compound, symmetry, case, method, result
Zr2CCl2, P-3m1, -, r2SCAN+D4, bulk elastic modulus 51 GPa
V3ON, R-3, (0001) surface, r2SCAN meta-GGA, E_vac − E_F 4.79 eV